DFT results

Calculations on the reaction Zr(CF3COO)4* → Zr vacancy + Zr(CF3COO)4(g) at a top Zr atom (originally bonded to 6 F; already out on the surface, 6.4 Å from its lattice site) on fluorinated monoclinic ZrO2(-111), with 18.0 F per nm² (in a rebuilt form of the surface, 1.33 nm² cell) with rev-vdW-DF2//r2SCAN+rVV10 (remark: not checked against measurements; crowded by its periodic images; includes a rearrangement of the surface; the surface has many rebuilt forms, and lower ones may exist; the surface is metastable, as it has a lower form) yield a desorption energy of the etch product of 3.82 eV.
With rev-vdW-DF2//r2SCAN+rVV10, we obtain for the reaction Ga(PMe3)* + 3 F* → GaF3(PMe3)(g) at the added Ga atom (originally bonded to 6 F) on (01-12) surface of GaF<sub>3</sub> with one extra GaF<sub>3</sub> unit (2.01 nm² supercell) (remark: not checked against measurements; a state may be metastable) a desorption energy of the etch product of 2.59 eV.
Calculations on the reaction Al(SCH3)2* + F* → Al vacancy + AlF(SCH3)2(g) at a top Al atom (originally bonded to 3 F and 3 O) on fluorinated α-Al<sub>2</sub>O<sub>3</sub> (0001) surface with an F coverage of 10.2 nm⁻² (with surface reconstruction, 1.37 nm² surface cell) with ωB97M-V//r2SCAN+rVV10 (remark: not checked against measurements; the surface has many rebuilt forms, and lower ones may exist) yield a desorption energy of the etch product of 5.61 eV.
With rev-vdW-DF2//r2SCAN+rVV10, we obtain for the reaction ZrBr3* + F* → Zr vacancy + ZrFBr3(g) at a top Zr atom (originally bonded to 6 F) on amorphous-phase ZrF<sub>4</sub> (1.39 nm² supercell) (remark: not checked against measurements; a state may be metastable; one site of one small amorphous model) a desorption energy of the etch product of 1.33 eV.